Computed values

compound & space group & functional & result \\
\hline
CeAuI$_6$ & #2 & r²SCAN+rVV10 & modulus of the Ce atomic spin moment with SO coupling 0.44 μB \\
Hf$_2$TiIn & #123 & r2SCAN & modulus of the Ti atomic spin moment with SO coupling 1.12 μB \\
Fr3OsF7 & P4/mbm & r2SCAN & modulus of the Os atomic spin moment with SO coupling 0.94 μB; net spin magnetic moment including spin–orbit interaction 1.86 μB per formula unit \\
CsLiPu$_2$Se$_4$ & #63 & r²SCAN+rVV10 & modulus of the Pu atomic spin moment with SO coupling 4.65 μB \\
Ba$_2$InSnO$_6$ & #225 & r2SCAN & modulus of the O atomic spin moment with SO coupling 0.17 μB; net spin magnetic moment including spin–orbit interaction 1.00 μB per formula unit \\
CrAu$_4$Zn$_3$ & #166 & r2SCAN & modulus of the Cr atomic spin moment with SO coupling 3.70 μB \\
Cs2KSnBr6 & I4/m & r²SCAN+rVV10 & modulus of the Sn atomic spin moment with SO coupling 0.24 μB \\
Ca$_2$CrTaO$_6$ & #11 & r²SCAN+U & modulus of the Cr atomic spin moment with SO coupling 2.40 μB \\
CsRhNpS3 & P21/m & r²SCAN+rVV10 & modulus of the Rh atomic spin moment with SO coupling 0.21 μB; modulus of the Np atomic spin moment with SO coupling 2.96 μB \\
PdV$_2$Te$_6$ & #12 & r²SCAN+rVV10 & modulus of the V atomic spin moment with SO coupling 0.74 μB \\
ordered Hf$_{0.5}$Ti$_{0.5}$Ga & I4$_{1}$md & r2SCAN & modulus of the Ti atomic spin moment with SO coupling 0.50 μB \\
Hf2ZrCo3 & P4/mmm & r2SCAN & modulus of the Hf atomic spin moment with SO coupling 0.19 μB; modulus of the Zr atomic spin moment with SO coupling 0.21 μB; modulus of the Co atomic spin moment with SO coupling 1.47 μB; net spin magnetic moment including spin–orbit interaction 2.93 μB per formula unit \\